Calculated properties

When gas-phase ligand exchange between RhH₂F₄ and SiH₄ to form RhH₃F₃ and SiH₃F is calculated with ωB97M-V//ωB97X-D3(BJ) (remark: not checked against measurements; a species has a lower, rearranged form; a species is a high-lying quartet, not what would really form), the reaction enthalpy at 298 K is -270.5 kJ/mol, the Gibbs energy of reaction at 100 °C and 1 bar is -277.6 kJ/mol, the Gibbs energy of reaction at 200 °C and 1 bar is -279.2 kJ/mol, the Gibbs energy of reaction at 300 °C and 1 bar is -280.7 kJ/mol and the Gibbs energy of reaction at 400 °C and 1 bar is -282.0 kJ/mol.

When thermal ALD of nickel on a Ni(111) surface from Ni(tmeda)Cl₂ (tmeda = N,N,N',N'-tetramethylethylenediamine) followed by HCOOH (doses: 10 Pa for 2 s then 100 Pa for 10 s, with 5 s purges, tmeda: tetramethylethylenediamine) is calculated with a mean-field microkinetic model on r²SCAN+rVV10//rev-vdW-DF2 (worse than guessing on published processes) (remark: this model missed its lab check; the model has no sink for the precursor's carbon, so any that stays limits growth; the precursor may be bound too weakly, as this method favours another spin; no growth of Ni; that may be false, as this functional puts deposition too far uphill), the net Ni growth per cycle (200 °C) is 0.00 atoms/nm² and the net Ni growth per cycle (300 °C) is 0.15 atoms/nm².

We ran r²SCAN+rVV10 on the band of the rock of CH3 bonded to Si (mixed with the rock of CH3 bonded to Al and Si; the 2nd highest in wavenumber of 3 such; 2 modes per cell) at the reacting site after the step SiMe3(NMe2) → SiMe3* + NMe2* on bare AlN(101̄0) (slab model with a cell area of 0.9 nm²) (remark: not checked against measurements; the product may have lower forms) and found that its infrared intensity (per cell, field normal to the surface) is 0.7 km/mol.

We ran rev-vdW-DF2 on MoS₂ (5L, AbA-BcB-AbA-BcB-CaC) (site letters run upward through the stack, cations lowercase and anions uppercase) (remark: not checked against measurements; this method probably binds layers somewhat too strongly) and found that its interlayer binding energy (per interface) is 22.66 meV/Å².